| crystal | case | functional | distance between the silver and bromine atoms [Å] |
|---|---|---|---|
| gaseous AgBr⁺ | doublet, cation of: silver monobromide | ωB97X-D3(BJ) | 2.555 |
| gaseous AgBr⁻ | doublet, anion of: silver monobromide | ωB97X-D3(BJ) | 2.579 |